* Zr₂PtGa₂ [P4/mbm, tetragonal], (100) face, 6.5-Å-thick slab: HISS computed band-gap energy 0.0 eV
* TaFe₂Pt [I4̄m2, tetragonal], (100) face, 7.4-Å-thick slab: HSEsol computed band-gap energy 0.0 eV
* Sc6Te5 [C2/m]: r²SCAN+SOC computed band-gap energy 0.0 eV
* Ba2PbF6 [Immm], (001) surface, 12.8 Å film: PBEsol+D3(BJ) computed band-gap energy 4.7 eV
* PdAg₄Sn [C2/m, monoclinic]: mBEEF computed band-gap energy 0.0 eV
* Zr₈Si [I4/mmm, tetragonal]: rMS-RPBEl computed band-gap energy 0.0 eV
* In₃Ga₂P₄Sb [R3m, rhombohedral], (112̄0) face, 4.1-Å-thick slab: HSE06 computed band-gap energy 2.3 eV
* Sr₄Ni₂AgAuAl₈ [Cm, monoclinic]: r2SCAN computed band-gap energy 0.0 eV
* Co₃PtNi₂Cu₂Al₈ [I4mm, tetragonal]: r2SCAN computed band-gap energy 0.0 eV
* BaRhCu₂, (11-20) film, ~8 Å thick, indexed on the ordered crystal's axes: HSE06 computed band-gap energy 0.0 eV
* Mg₃YSc₃, (0001) film, ~13 Å thick, indexed on the ordered crystal's axes: PBEsol computed band-gap energy 0.0 eV
* Sc5Co4Sn [P4/mmm], (110) surface, 6.5 Å film: HSE12s computed band-gap energy 0.0 eV
* CoPt₂Al₄ [R3̄m, rhombohedral], (0001) face, 6.8-Å-thick slab: HSE06 computed band-gap energy 0.0 eV
* V₂IrC [R3m, rhombohedral], (112̄0) face, 8.5-Å-thick slab: EV93 computed band-gap energy 0.0 eV
* laurionite-type HPbOI, (010) face, 4.2-Å-thick slab: HSE06 computed band-gap energy 3.4 eV
* Hf2WSi2 [P4/mbm], (100) surface, 9.9 Å film: MS-PBEl computed band-gap energy 0.0 eV
* Cs₂GeF₂Br₂Cl₂ [Fmmm, orthorhombic]: HSE06 computed band-gap energy 4.0 eV
* europium hydride bromide [P4/nmm, tetragonal], (100) face, 8.1-Å-thick slab: r2SCAN computed band-gap energy 0.7 eV
* InGeO₃ [P3̄1m, trigonal]: LDA computed band-gap energy 1.2 eV
* CsCuCdSe2 [Cmme]: DSH computed band-gap energy 3.6 eV
* CrCoPt2 [P4/mmm]: HISS computed band-gap energy 0.0 eV
* BaIn3Bi, (100) film, about 7 Å thick: SOGGA computed band-gap energy 0.0 eV
* wurtz-stannite MgCu₂SiS₄: Hartree-Fock computed band-gap energy 10.3 eV; vs experimental value: band gap = 3.2 eV (orthorhombic)
* Cd₂HgS₂Se [Cmc2₁, orthorhombic], (100) face, 12.6-Å-thick slab: r2SCAN computed band-gap energy 1.4 eV